VPtAl2 [P4/mmm, no. 123] | HSE06 | atomic volume 14.1 Å^3/atom
CdSnBi2 [I-42d, no. 122] | PBEsol | heat of formation 0.11 eV atom⁻¹
In6Al2Sb5As3 [Cm, no. 8] | PBEsol | lowest optical phonon frequency at Γ (imaginary shown as negative) 30.79 cm-1
BaMg2As2 [I4/mmm, no. 139], cell parameters taken from BaMg2P2 | HSE06 | calculated electronic band gap 1.00 eV